formula & space group & system & theory & remark & mean electron mass [m_e] & experiment \\
\hline
pyrochlore La2Hf2O7 & Fd-3m & - & PBEsol & doubtful & 0.77 & - \\
LaLuTa$_{2}$O$_{8}$ & C2 & -3.6% biaxial (100) strain at constant perpendicular cell length & PBE & - & 1.47 & - \\
BiSbTe$_{3}$ & - & two-dimensional crystal & PBE & - & 0.10 & - \\
α-lithium aluminate & - & - & PW91 & - & 0.54 & - \\
orthorhombic bismuth trifluoride & - & - & r²SCAN+D3(BJ) & - & 1.21 & - \\
barium oxide (BaO) & P4/nmm & in the unit cell of PbO & LDA & - & 0.43 & unstrained BaO (phase not stated): electron mass = 0.86 m_e (500 to 700 K, polaron, Hall mobility) \\
LaYAl$_{2}$O$_{6}$ & I$\bar{4}$2m & - & PBEsol & - & 0.63 & - \\
NaKTaNbO$_{6}$ & R3 & - & LDA+U & - & 0.53 & - \\
Na4Br3Cl & Pm-3m & at 1.5 GPa & BLYP & - & 0.34 & - \\
Hg$_{2}$ZnTe$_{3}$ & C2 & +1% equibiaxial strain in (001) & RPBE+D3 & - & 0.25 & - \\
ordered Mg$_{0.75}$Cd$_{0.25}$O & Pm$\bar{3}$m & +2% equibiaxial strain in (001) & GLLB-SC & - & 0.31 & - \\
alpha-Cs3Sb2Cl9 & P321 & - & PBEsol & - & 0.86 & - \\
La2CrO6 & I-42m & -1.5% biaxial strain in the (001) plane, other dimensions held & WC & - & 1.30 & - \\
Y$_{2}$Al$_{5}$N$_{7}$ & R$\bar{3}$m & - & PBEsol & - & 0.39 & - \\
GeSi3O8 & Immm & +3% biaxial strain in the (010) plane, other dimensions held & optB88-vdW & - & 0.36 & - \\
K$_{3}$GaP$_{2}$ & C2/c & - & PBE & - & 0.34 & - \\
Ge4SSeTe2 & - & free-standing 2D crystal & GLLB-SC & - & 0.32 & - \\
strontium magnesium fluoride (SrMgF$_{4}$) & P4/nmm & - & GLLB-SC & - & 0.61 & - \\
ordered HfS$_{1.75}$Se$_{0.25}$ & P3m1 & -2.25% equibiaxial strain in (0001) & PBE+D3(BJ) & - & 0.41 & - \\
MgZnSi$_{2}$O$_{6}$ & R3 & - & PBE & - & 0.37 & - \\
Te$_{3}$MoO$_{12}$ & R$\bar{3}$ & +0.5% equibiaxial strain in (0001) & PBE & - & 0.63 & - \\
KBiTi$_{2}$O$_{6}$ & Fm$\bar{3}$m & at 2 gigapascals & revPBE & - & 0.29 & - \\
ordered ZnS$_{0.5}$Se$_{0.5}$ & P3m1 & +2% equibiaxial strain in (0001) & AM05 & - & 0.14 & - \\
monoclinic tungsten trioxide & P2$_{1}$/c & uniaxial ε_[100] = -2.4%, ε$_{⊥}$ = 0 & PBE & doubtful & 0.53 & unstrained WO3 (P21/c): electron mass = 0.9 m_e (298 K, approximate value) \\
GaY$_{5}$N$_{6}$ & Cm & - & PBE & - & 0.29 & - \\
In$_{3}$GaAl$_{2}$N$_{6}$ & P3m1 & P3m1 ordered phase, 12% dissimilar pairs & PBEsol & - & 0.10 & - \\
Cs2PbSnBr5Cl & Amm2 & - & PBEsol & - & 0.15 & - \\
ScInO3 & R3c & +1.5% biaxial strain in the (10-10) plane & TPSS & - & 0.38 & - \\
ordered In$_{0.5}$Ga$_{0.5}$Se & P$\bar{6}$m2 & -0.8% equibiaxial strain in (0001) & r²SCAN+D3(BJ) & - & 0.13 & - \\
Al$_{3}$As$_{2}$Sb & P3m1 & - & r2SCAN & - & 0.33 & - \\
YGaN2 & R-3m & - & PBE & - & 0.42 & - \\
cubic perovskite lead metastannate & - & - & AM05 & - & 0.25 & - \\